First-principles data

## clean W(100) surface, one impact of a neutral 25 eV He atom, incident along the normal, on a line that passes 1.21 Å from W at the top and 1.58 Å from W at the top, slab at 0 K, depths below the host's highest atom, negative above it
r2SCAN molecular dynamics results
remark: the slab is thin for this impact; one trajectory, not a mean
projectile depth at 0.4 fs: -3.27 Å
projectile depth at 2.3 fs: -2.62 Å
projectile depth at 4.1 fs: -1.97 Å
projectile depth at 6 fs: -1.32 Å
projectile depth at 8 fs: -0.68 Å
projectile depth at 10.3 fs: -0.05 Å

## the aqueous oxidation of the Si-Sn bond of SiH3-SnH3 (a cluster model of SiGeSn) by HO2⁻, 3 further explicit waters, etchant at 1 mol/L, multistep oxidation
ωB97M-V/SMD//B3LYP-D4 results
remark: this method missed its lab check; no saddle was found, so a constrained structure stands in for it
relative electronic energy of TS2 (Si-Sn scission, separated reactants as zero): -35.7 kJ mol⁻¹

## RuAl in Pm-3m, Sc replacing Al
r²SCAN results
remark: not checked against measurements
dissolution energy of Sc with elemental bulk Sc and Al as reference states: 0.36 eV

## Cl-terminated Si(100)-(2×1) (one Cl per dimer atom), surface Si atom (bonded to 3 Si, and to N of the adsorbate; 1.7 Å below the adsorbate-free surface's top heavy atom) beside reacted Al(NMe2)3 (turned into C6H18AlClN3 (with Cl from the slab, on Si)), coverage 0.85 per nm²
r2SCAN on r2SCAN+rVV10 geometries results
remark: other products may be lower
ground-state partial charge on Si from Bader analysis: 0.73 e

## CH3CC* on Hf/N-terminated HfN(100)
rev-vdW-DF2 results
remark: this method missed its lab check
ΔE_form (ref. CH4(g) and H2(g)): 3.57 eV

## metal-ferroelectric-metal stack of (111)-oriented Pca2_1 Hf0.5Zr0.5O2 and Pt(111) electrodes at zero bias, 6 cation planes thick, ordered alloy, fcc Pt strained to fit the film, abrupt single-domain model, polarization counted from cubic fluorite, with 1 O removed for each outermost cation at its top interface, polarized away from the top interface, planes counted from the interface that the polarization points away from
r2SCAN+rVV10 results
remark: not checked against measurements
g(E_F) for cation layer 1: 0.11 per eV per cation
g(E_F) for cation layer 2: 0.0032 per eV per cation
g(E_F) for cation layer 3: 0.00015 per eV per cation
g(E_F) for cation layer 4: 0.00016 per eV per cation
g(E_F) for cation layer 5: 0.0026 per eV per cation
g(E_F) for cation layer 6: 0.033 per eV per cation

## monoclinic ZrO2 in P21/c, Al on Zr's site next to Al on Zr's site, charge -2, atom: Al with 6 O at 1.87 to 2.26 Å, part of the defect
PBEsol ΔSCF on r2SCAN geometries results
remark: such values missed their lab check, which had only other elements
Al 2p XPS chemical shift vs. Al on the Zr site (q = -1): -0.38 eV

## zircon-type HfSiO4, Si antisite on the Hf site complexed with B replacing Si, charge -2, Cs symmetry, local vibrational mode: the 2nd highest of 3, mostly of atoms other than the defect's B, in a phonon gap
r²SCAN results
remark: its lab check passed, but had no case like this
isotopic shift Δν in the harmonic approximation (¹⁰B relative to ¹¹B at the B atom of the defect): 0.6 1/cm

## zinc-blende BN, B vacancy defect complexed with S replacing N, in its lowest form at each charge
HSE results
remark: not checked against measurements
ΔE^f (q = -2, E_F = E_v, hydrostatic, ΔV/V_0 = -1.5%): 337 meV
ΔE^f (q = -2, E_F = E_v, hydrostatic, ΔV/V_0 = +1.5%): -340 meV
formation energy shift for q = -2 at E_F = E_V under -2% in-plane biaxial strain on (001), energetically preferred orientation: 459 meV
formation energy shift for q = -2 at E_F = E_V under +2% in-plane biaxial strain on (001), energetically preferred orientation: -1100 meV
ΔE_form (-1% strain, uniaxial stress ∥ [110], q = -2, E_F at VBM, most stable orientation): 13 meV
ΔE_form (+1% strain, uniaxial stress ∥ [110], q = -2, E_F at VBM, most stable orientation): -332 meV

## single interstitial Ir atom in a-SrTiO3, charge -1, mean over cells' lowest sites
r²SCAN results
remark: this method missed its lab check; a learned potential made the glass
nearest-neighbor distance of Ir: 1.96 Å

## AlN, Re replacing Al, net spin 1 μB at charge +1 and 0 μB at charge 0
DD-r2SCAN results
remark: such values missed their lab check
0 K emission peak width (FWHM) for capture of a CBM electron by the +1 charge state: 0.47 eV
FWHM at 0 K of the luminescence from hole capture by a centre of charge 0: 0.48 eV

## B3 AlP, Cd replacing Al, in the growth that favours it most, with chemical potentials relative to the elements of -0.07 eV for Cd and -1.23 eV for Al
r2SCAN with HSE06 band edges results
remark: not checked against measurements
E_f(q = -1, E_F = E_VBM): 1.86 eV
formation energy for E_F in the middle of the band gap: 0.72 eV

## antipolar orthorhombic (Pbca) HfO2 with Gd on 12.5% of the cation sites and compensating vacancies on 3.12% of the O sites, clamped to the polar phase's (001) plane at +2% biaxial strain, in its own lowest orientation, one quasi-random Hf28Gd4O62 cell
HSE06 on r2SCAN+rVV10 geometries results
remark: not checked against measurements; 4f levels left out
HOMO offset relative to the polar Pca2_1 film, with levels aligned at the anions: -0.03 eV
conduction-band-minimum shift from the polar Pca21 film's value, anion-aligned: 0.10 eV

## Sc-doped polar orthorhombic HfO2 (Pca2₁) with Sc on 12.5% of cation sites and charge-compensating vacancies on 3.12% of O sites, clamped to the polar phase's (111) plane at 0% biaxial strain, in its own lowest orientation, one quasi-random Hf28Sc4O62 cell
HSE06 on r2SCAN+rVV10 geometries results
remark: not checked against measurements
computed band gap (counting any defect levels): 5.41 eV

## O vacancy near the interface of monoclinic ZrO2 with its (001) face on amorphous SiO2, 0.8 Å into the monoclinic ZrO2 from interface 2, at a site bonded to 2 Zr
HSE results
remark: one site in one model; this method missed its lab check
VBM-referenced vertical level of monoclinic ZrO2, charge +2 to +1: 4.79 eV
relaxation energy after the vertical transition from charge +2 to +1: 1.00 eV
VBM-referenced vertical level of monoclinic ZrO2, charge +1 to +2: 2.53 eV
relaxation energy after the vertical transition from charge +1 to +2: 1.25 eV
mass-weighted atomic displacement on charge capture or emission, ΔQ (+2/+1): 3.6 amu^½ Å

## W2C in P-31m, Zr migration by the vacancy mechanism, on W's site, paired with a vacancy of W, rich limits set by the pure elements or spontaneous vacancies, ignoring other compounds
optB86b-vdW on r2SCAN geometries results
remark: the same calculation in r2SCAN missed its lab check; diffusion in real samples may be far faster
diffusion activation energy at the equilibrium vacancy concentration under W-rich conditions: 4.69 eV
diffusion activation energy at the equilibrium vacancy concentration under C-rich conditions: 4.61 eV